Simulation summary

crystal	case	method	result
β-phase Si3N4(0001) with surface group densities of 6.0 nm⁻² (NH2) and 6.0 nm⁻² (NH)	reaction N-GaMe2* + NH3 → N-GaMe(NH2)* + CH4 (co-reactant's ligand exchange; following N-H* + GaMe3 → N-GaMe2* + CH4; the grafted Ga is bonded to one N and one NH2 of the surface), A = 1.50 nm² per surface cell	r²SCAN+rVV10	new Ga-N bond length in the product 1.92 Å; new H-N bond length in the product 1.02 Å
clean GaN(000-1)-(2×2) with Ga adatoms	reaction GaCl3(g) → GaCl2* + Cl* (dissociative adsorption; GaCl2 goes to the N rest atom and Cl to the Ga adatom) at an adatom and the nearest rest atom (bare Ga and bare N), A = 1.05 nm² per surface cell	r²SCAN+rVV10	new Ga-N bond length in the product 1.95 Å; new Cl-Ga bond length in the product 2.13 Å